First-principles data

compound & space group & case & theory & upper cut-off frequency enclosing 50% of the integrated spectral thermal conductivity κ(ω) for 100 nm grains [cm⁻¹] & upper cut-off frequency enclosing 90% of the integrated spectral thermal conductivity κ(ω) for 100 nm grains [cm⁻¹] \\
\hline
calcium cobalt nitride (Ca6CoN5) & P63/mcm & T/K = 600 & DFT-r2SCAN & 91 & 228 \\
spodiosite-type Ca2(PO4)Cl & - & T/K = 300 & DFT-r2SCAN & 89 & 240 \\
Ni2GaSbO6 & R3 & T/K = 300 & r2SCAN+U & 105 & 228 \\
strontium lutetium oxide (Sr3Lu4O9) & R3 & T/K = 600 & DFT-r2SCAN & 51 & 144 \\
DyPS4 & I41/acd & T/K = 600 & DFT-r2SCAN & 35 & 81 \\
Sr3Fe2(SeO3)6 & R-3c & T/K = 600 & r2SCAN+U & 42 & 100 \\
zinc aluminum chromium oxide (Zn2Al3CrO8) & R-3m & T/K = 600 & r2SCAN+U & 123 & 329 \\
La4O4Se2S & Amm2 & T/K = 600 & DFT-r2SCAN & 74 & 345 \\
copper manganese chromium sulfide (CuMnCrS4) & Imma & T/K = 600 & DFT-r2SCAN & 69 & 165 \\
sodium mercury oxide (Na2HgO2) & I4/mmm & T/K = 600 & DFT-r2SCAN & 65 & 219 \\
strontium silver scandium selenide (SrAgScSe3) & P21/m & T/K = 300 & DFT-r2SCAN & 39 & 180 \\
bismuth indium sulfide (Bi2In3S7) & Cmc21 & T/K = 300 & r2SCAN+rVV10 & 30 & 115 \\